{"formula": "amorphous InGaZnO4 with a surface OH density of 6.9 nm⁻²", "case": "band of the Al-Cl stretch of Cl bonded to Al (one mode per cell) at the reacting site before the step O-AlCl2* + H2O → O-AlCl(OH)* + HCl (earlier: AlCl3 monomer binds at O-H and loses Cl as HCl), 1.2 nm² cell", "xc": "r2SCAN+rVV10", "remark": "not checked against measurements; one small patch, and a learned potential made the glass", "infrared intensity (per cell, field normal to the surface) [km/mol]": 48}
{"formula": "In-Ga-O in the amorphous phase (In:Ga at. ratio 3:1)", "case": "O atom (bonded to 2 In and 1 Ga; 3.34 Å from the defect) at interstitial H (charge -1; as a hydroxyl; nearest metals Ga at 2.7 Å, Ga at 2.7 Å, In at 2.8 Å, In at 2.8 Å and Ga at 3.2 Å)", "xc": "r2SCAN", "remark": "not checked against measurements; a learned potential made the glass; metals trap two of the electrons, and in HSE06 such forms are almost never as stable as charge +1; includes a lasting rearrangement of the glass; without the cell's charged background, about 0.2 eV higher per unit of positive charge; with the core hole its sign may differ", "initial-state O 1s binding-energy shift (relative to its element's mean in the defect-free film) [eV]": 0.20, "initial-state O 1s binding-energy shift (relative to the same atom without the defect) [eV]": 0.20}
{"formula": "wurtzite AlN", "sg": "P63mc", "case": "As on Al's site, net spin 1 μB at charge +1 and 0 μB at charge 0", "xc": "HISS", "remark": "one charge is never the lowest (negative U); this method missed its lab check", "transition level above valence band (+1/0) [eV]": 3.36, "transition level below conduction band (+1/0) [eV]": 3.25}
{"formula": "a shorted capacitor of wurtzite AlN (0001) between Ru(0001) electrodes", "case": "8 cation planes thick, hcp Ru strained to fit the film, abrupt single-domain model, with 1/3 N removed for each outermost cation at its top interface, polarized toward the top interface", "xc": "LDA on r2SCAN+rVV10 geometries", "remark": "not checked against measurements; a band edge may be pinned at the Fermi level; sensitive to the k-mesh in the reference capacitor", "shift of the top interface's electron barrier from the stoichiometric interface's [eV]": -2.56}
{"formula": "polar orthorhombic (Pca21) HfO2 with Ag on 6.25% of the cation sites and compensating vacancies on 4.69% of the O sites", "case": "stress-free, one quasi-random Hf30Ag2O61 cell, single domain, axis 1 the long one and 3 along the polarization as counted from fluorite", "xc": "r2SCAN", "remark": "not checked against measurements", "elastic constant C44 [GPa]": 72, "elastic constant C55 [GPa]": 67, "elastic constant C66 [GPa]": 94}
{"formula": "aqueous cleavage of the Ge-O bond of Ge(GeH3)3-OGeH3 (a cluster model of germanium's native oxide) by HF with H3O⁺", "case": "3 further explicit waters, etchant at 1 mol/L, its parts already together, associative path", "xc": "PBE0-D3(BJ)/SMD//B3LYP-D4", "remark": "this method missed its lab check", "Gibbs energy barrier at 25 °C (largest rise from the reactants or any minimum reached first) [kJ/mol]": 21.9, "log10 of the Eyring rate per bond in s⁻¹ (25 °C, 1 mol/L of preassociated etchant)": 9.0}
{"formula": "amorphous 5:1:6 indium-gallium-zinc oxide", "case": "O atom (bonded to 1 In and 3 Zn; 3.72 Å from the defect) at interstitial H (charge +1; as a hydroxyl; nearest metals Zn at 2.4 Å, Zn at 2.4 Å, In at 2.6 Å, Ga at 2.7 Å and In at 2.9 Å)", "xc": "r2SCAN", "remark": "not checked against measurements; a learned potential made the glass; without the cell's charged background, about 0.2 eV higher per unit of positive charge; with the core hole its sign may differ", "initial-state O 1s binding-energy shift (relative to its element's mean in the defect-free film) [eV]": 0.09, "initial-state O 1s binding-energy shift (relative to the same atom without the defect) [eV]": -0.04}
{"formula": "monoclinic zirconium(IV) oxide", "sg": "P2_1/c", "case": "vanadium-for-Zr substitution, net spin 0 μB at charge +1 and 1 μB at charge 0", "xc": "r2SCAN", "remark": "such values missed their lab check", "relaxation energy (charge +1, from the geometry of charge 0) [eV]": 0.89, "Huang Rhys factor (charge +1, from the geometry of charge 0)": 24, "effective phonon energy (charge +1, along the +1/0 configuration coordinate) [meV]": 30, "relaxation energy (charge 0, from the geometry of charge +1) [eV]": 1.08, "Huang Rhys factor (charge 0, from the geometry of charge +1)": 32, "effective phonon energy (charge 0, along the +1/0 configuration coordinate) [meV]": 28}